Calculated properties

Calculations on monoclinic NiCr₂O₇ (nickel dichromate) (P2₁) (element: Li) with r²SCAN+U yield a mean binding energy of Li in the voids of 3.44 eV per atom, a mean voltage on filling with Li of 3.44 V, a swelling on filling with Li of -2.0 %, an energy above rivals once filled with Li of 93 meV per atom and a mean voltage of filling it with Li of 3.44 V.

With r²SCAN+U, we obtain for γ-MnO2 (C2/m) (element: Li) a mean binding energy of Li in the voids of 3.39 eV per atom, a mean voltage on filling with Li of 3.39 V, a swelling on filling with Li of 10.6 %, a Li atoms taken up per formula unit of 0.33 and an energy above rivals once filled with Li of 12 meV per atom.